Task: estimate the r2SCAN meta-GGA result for C on Al's site next to Ga on Al's site in alpha-Al2O3 (R-3c) (in its lowest form at each charge) (remark: not checked against measurements).
Answer: relaxation volume (charge state +3, electron reservoir at the VBM) 8.4 Å3 and relaxation volume (charge state +3, electron reservoir at the CBM) 32.3 Å3

Q: What does r2SCAN meta-GGA give for O-site S neighboring an O vacancy in monoclinic Ga2O3 (in the lowest form on its migration path) (remark: a rival form or path lies close; not checked against measurements)?
A: The defect relaxation volume for q = 0 is 6.9 Å3.

Task: estimate the r2SCAN meta-GGA result for Nb on Hf's site in monoclinic HfO2 (P21/c) (in its lowest form at each charge) (remark: not checked against measurements).
Answer: relaxation volume (charge state +1, electron reservoir at the VBM) -4.0 Å3, relaxation volume (charge state +1, electron reservoir at the CBM) -3.1 Å3, rate of change of the formation energy with equibiaxial tensile strain in (001), charge +1, Fermi level at the top of the valence band 88 meV/% and strain derivative of the defect formation energy under uniaxial tension along [100], charge state +1, Fermi level at the VBM 60 meV/%

Task: estimate the HSE06 hybrid DFT result for C-site S neighboring a Si vacancy in 4H-SiC (#186) (in its lowest form at each charge) (remark: the spin is unsure; not checked against measurements).
Answer: relaxation volume (charge state +1, electron reservoir at the VBM) 8.3 Å3, relaxation volume (charge state +1, electron reservoir at the CBM) 8.7 Å3, rate of change of the formation energy with equibiaxial tensile strain in (001), charge +1, Fermi level at the top of the valence band -229 meV/%, strain sensitivity of the defect formation energy under [100] uniaxial tensile stress, signed minimum over orientations (q = +1, Fermi level at VBM) -116 meV/% and max ∂E_form/∂ε for [100] uniaxial stress, tension positive, maximum taken over orientations, charge state q = +1, ε_F = VBM -78 meV/%

Task: estimate the HSE06 hybrid DFT result for In-site Mn in indium phosphide InP (in its lowest form at each charge).
Answer: defect relaxation volume for q = 0 -7.0 Å3, minimum dE_f/dε over defect orientations for biaxial tensile strain in the (001) plane, charge state 0 19 meV/%, maximum dE_f/dε over defect orientations for biaxial tensile strain in the (001) plane, charge state 0 48 meV/%, rate of change of the formation energy with uniaxial-stress tensile strain along [110], q = 0, lowest value over orientations -2 meV/% and highest slope of formation energy vs. tensile strain among defect orientations, uniaxial stress along [110], charge 0 49 meV/%